Computed values

Li2C2O4 (space group P2_1/c)
functional: r²SCAN
volume: 10 Å^3/atom